Simulation summary

Formula & System & Functional & Remark & A_iso(⁶⁹Ga) [MHz] & Dipolar hyperfine coupling T(⁶⁹Ga) (A∥ = A_iso + 2T) [MHz] \\
\hline
Ga1 N1 & Cd incorporated on the Ga sublattice (Cd_Ga), charge 0, spin 1/2, about Cs symmetry, nucleus: Ga with 4 N at 1.91 to 1.95 Å, 4.77 Å from the atom with the most spin, mean of 2 alike & HSE06 & the isotropic part lacks core polarization & -12.9 & 0.86 \\
β-Ga2O3 & Fe–Li defect pair (Fe_Ga–Li_Ga), charge 0, spin 5/2, on the Ga site with 4 O at a mean 1.84 Å and the Ga site with 6 O at a mean 2.00 Å, about C1 symmetry, nucleus: Ga with 6 O at 1.93 to 2.07 Å, 4.68 Å from the atom with the most spin & HSE06 & the isotropic part lacks core polarization & -13.3 & -0.23 \\
Ga1 P1 & Hg incorporated on the Ga sublattice (Hg_Ga), charge 0, spin 1/2, about Cs symmetry, nucleus: Ga with 4 P at 2.33 to 2.37 Å, 2.33 Å from the atom with the most spin & r²SCAN on HSE06 geometries & probably depends on the cell's size; sensitive to the k-mesh; the isotropic part lacks core polarization; in a test radical the isotropic part was over 25% off the all-electron value & -25.1 & -1.09 \\